Q: What does revPBE give for MnP-type platinum monogermanide in Pnma, orthorhombic?
A: The DOS near E_F (about ±0.4 eV) is 0.286 states/eV per atom.